First-principles data

| compound | case | functional | remark | result |
|---|---|---|---|---|
| low-density amorphous InGaZnO4 (4.75 g/cm³) | O atom (bonded to 1 Ga and 2 Zn; 3.27 Å from the defect) at an O vacancy holding one H (charge -1; as H on metal; the missing O was bonded to 1 In and 3 Zn; nearest metals Zn at 1.7 Å, In at 2.0 Å, Zn at 2.3 Å, Zn at 3.1 Å and Zn at 3.2 Å) | LAK on r²SCAN geometries | such values missed their lab check; a learned potential made the glass; it may ionize in a larger cell; metals trap two of the electrons, and in HSE06 such forms are almost never as stable as charge +1 | quadrupole coupling C_Q of ¹⁷O 4.26 MHz |
| amorphous In-Ga-Zn oxide (In:Ga:Zn = 1:1:4) | O atom (bonded to 1 In and 3 Zn; 3.35 Å from the defect) at interstitial H (charge -1; as a hydroxyl; nearest metals Zn at 2.2 Å, Zn at 2.7 Å, In at 2.7 Å, Zn at 2.7 Å and Zn at 2.8 Å) | r²SCAN | such values missed their lab check; a learned potential made the glass; it may ionize in a larger cell; metals trap two of the electrons, and in HSE06 such forms are almost never as stable as charge +1 | quadrupole coupling C_Q of ¹⁷O -1.96 MHz; field-gradient asymmetry η 0.47 |